DFT results

[ωB97M-V//ωB97X-D3(BJ)] gaseous NiCl2(NHMe2), name: dichloro(dimethylamine)nickel: proportion of Ni 3d character in the extra electron's orbital in the optimised anion structure = 91 %, proportion of Cl 3p character in the extra electron's orbital in the optimised anion structure = 8 %, r_rms of the extra electron's orbital in the relaxed anion = 1.1 Å
[ωB97M-V//ωB97X-D3(BJ)] gaseous NiFCl, name: chlorofluoronickel: proportion of Ni 3d character in the extra electron's orbital in the optimised anion structure = 89 %, proportion of Cl 3p character in the extra electron's orbital in the optimised anion structure = 6 %, proportion of F 2p character in the extra electron's orbital in the optimised anion structure = 5 %, r_rms of the extra electron's orbital in the relaxed anion = 1.0 Å
[ωB97M-V//ωB97X-D3(BJ)] gaseous Ni(MeCp)(OH), name: hydroxo(methylcyclopentadienyl)nickel: proportion of Ni 3d character in the extra electron's orbital in the optimised anion structure = 73 %, proportion of Ni 4s character in the extra electron's orbital in the optimised anion structure = 13 %, proportion of C 2p character in the extra electron's orbital in the optimised anion structure = 11 %, r_rms of the extra electron's orbital in the relaxed anion = 1.4 Å
[ωB97M-V//ωB97X-D3(BJ)] gaseous Ni(EtCp)(OH), name: (ethylcyclopentadienyl)(hydroxo)nickel: proportion of Ni 3d character in the extra electron's orbital in the optimised anion structure = 73 %, proportion of Ni 4s character in the extra electron's orbital in the optimised anion structure = 13 %, proportion of C 2p character in the extra electron's orbital in the optimised anion structure = 10 %, r_rms of the extra electron's orbital in the relaxed anion = 1.4 Å
[ωB97M-V//ωB97X-D3(BJ)] gaseous Ni(OMe)2, name: dimethoxonickel: proportion of Ni 3d character in the extra electron's orbital in the optimised anion structure = 69 %, proportion of Ni 4s character in the extra electron's orbital in the optimised anion structure = 22 %, proportion of O 2p character in the extra electron's orbital in the optimised anion structure = 5 %, r_rms of the extra electron's orbital in the relaxed anion = 1.2 Å